First-principles data

* alpha-quartz SiO2 (P3221), C on Si's site, charge 0, C2 symmetry, local vibrational mode: the 6th highest of 6, in a phonon gap: r2SCAN (remark: its lab check passed, but had no case like this; may lie within the host's longitudinal optical band) isotope shift of the harmonic wavenumber (¹³C in place of ¹²C at the defect's C) -6.1 cm-1
* 2H-tungsten(IV) selenide (P63/mmc), vacancy on the tungsten sublattice complexed with hydrogen in an interstitial position, 2H polytype, at the measured lattice, charge -1, C2v symmetry, local vibrational mode: the 3rd highest of 3, a bend or wag of H across its bonds to W and W: r2SCAN (remark: the ground state's spin is unsure; may depend on the cell's size and k-points) isotope shift of the harmonic wavenumber (D in place of the defect's H) -231.8 cm-1, harmonic H/D wavenumber ratio (D in place of the defect's H) 1.409
* baddeleyite-type hafnium(IV) oxide, vacancy on the oxygen sublattice complexed with hydrogen in an interstitial position, charge -2, at a 4-fold site of O, C1 symmetry, local vibrational mode: the highest of 3: r2SCAN isotope shift of the harmonic wavenumber (D in place of the defect's H) -433.1 cm-1, harmonic H/D wavenumber ratio (D in place of the defect's H) 1.404
* diamond cubic Si (Fd-3m), B on Si's site next to interstitial C, charge 0, C2v symmetry, local vibrational mode: the highest of 4, mainly a stretch of C-B: r2SCAN isotope shift of the harmonic wavenumber (¹³C in place of ¹²C at the defect's C) -22.4 cm-1, isotope shift of the harmonic wavenumber (¹⁰B in place of ¹¹B at the defect's B) 28.8 cm-1
* hafnium zirconate (Pc), silicon-on-hafnium substitution complexed with a vacancy on the zirconium sublattice, polar orthorhombic phase, Hf and Zr in alternate (001) planes, charge -4, C1 symmetry, local vibrational mode: the highest of 4, mainly a stretch of O-Si: r2SCAN (remark: its lab check passed, but had no case like this) isotope shift of the harmonic wavenumber (³⁰Si in place of ²⁸Si at the defect's Si) -12.3 cm-1, isotope shift of the harmonic wavenumber (¹⁸O in place of ¹⁶O at an O 1.58 Å from the defect's Si) -34.4 cm-1
* wurtzite gallium mononitride (P63mc), hydrogen in an interstitial position complexed with a nitrogen interstitial, charge +1, C1 symmetry, local vibrational mode: the 6th highest of 7, in a phonon gap: r2SCAN (remark: its lab check passed, but had no case like this) isotope shift of the harmonic wavenumber (D in place of the defect's H) -11.8 cm-1, harmonic H/D wavenumber ratio (D in place of the defect's H) 1.026, isotope shift of the harmonic wavenumber (¹⁵N in place of ¹⁴N at the defect's N) -8.1 cm-1, isotope shift of the harmonic wavenumber (¹⁵N in place of ¹⁴N at an N 1.34 Å from the defect's N) -3.0 cm-1
* beta-trisilicon tetranitride, magnesium-on-silicon substitution, charge -2, Cs symmetry, local vibrational mode: the 3rd highest of 3, mostly of atoms other than the defect's Mg: r2SCAN (remark: may lie within the host's longitudinal optical band) isotope shift of the harmonic wavenumber (¹⁵N in place of ¹⁴N at an N 1.94 Å from the defect's Mg) -28.0 cm-1
* rock-salt magnesium monoxide, boron-on-magnesium substitution complexed with a boron-on-magnesium substitution, charge 0, C2 symmetry, local vibrational mode: the 3rd highest of 6, shared by the defect's B and B: r2SCAN (remark: its lab check passed, but had no case like this; the structure may be metastable in r2SCAN) isotope shift of the harmonic wavenumber (¹⁰B in place of ¹¹B at both of the defect's B) 22.9 cm-1
* indium gallium zinc oxide (P2/m), nitrogen-on-oxygen substitution complexed with a vacancy on the indium sublattice, Ga and Zn ordered in rows, charge +2, C1 symmetry, local vibrational mode: the highest of 3: r2SCAN (remark: its lab check passed, but had no case like this) isotope shift of the harmonic wavenumber (¹⁵N in place of ¹⁴N at the defect's N) -22.4 cm-1
* 4H-carborundum (P63mc), antisite carbon on the silicon sublattice complexed with hydrogen in an interstitial position, 4H polytype, charge -1, Cs symmetry, local vibrational mode: the 3rd highest of 3, a bend or wag of H across its bond to C: r2SCAN isotope shift of the harmonic wavenumber (D in place of the defect's H) -343.7 cm-1, harmonic H/D wavenumber ratio (D in place of the defect's H) 1.339, isotope shift of the harmonic wavenumber (¹³C in place of ¹²C at the defect's C) -1.1 cm-1, isotope shift of the harmonic wavenumber (¹³C in place of ¹²C at a C 1.63 Å from the defect's C) -1.7 cm-1
* c-diindium trioxide, aluminum-on-indium substitution complexed with a carbon-on-oxygen substitution, charge +4, C1 symmetry, local vibrational mode: the highest of 7 found about its light atoms, mainly a stretch of O-C: r2SCAN (remark: its lab check passed, but had no case like this; further local modes may be missing) isotope shift of the harmonic wavenumber (¹³C in place of ¹²C at the defect's C) -33.3 cm-1, isotope shift of the harmonic wavenumber (¹⁸O in place of ¹⁶O at an O 1.28 Å from the defect's C) -29.3 cm-1
* alpha-Al2O3 (R-3c), Y on Al's site next to interstitial H, charge +1, C1 symmetry, local vibrational mode: the highest of 3, mainly a stretch of O-H: r2SCAN (remark: rough, as the stretch pulls hard on its neighbours) isotope shift of the harmonic wavenumber (D in place of the defect's H) -886.6 cm-1, harmonic H/D wavenumber ratio (D in place of the defect's H) 1.374, isotope shift of the harmonic wavenumber (¹⁸O in place of ¹⁶O at an O 0.99 Å from the defect's H) -10.2 cm-1
* rutile tin(IV) oxide, oxygen interstitial, charge 0, C2 symmetry, local vibrational mode: the only one, mainly a stretch of O-O: r2SCAN (remark: its lab check passed, but had no case like this) isotope shift of the harmonic wavenumber (¹⁸O in place of ¹⁶O at the defect's O) -25.5 cm-1, isotope shift of the harmonic wavenumber (¹⁸O in place of ¹⁶O at an O 1.49 Å from the defect's O) -25.5 cm-1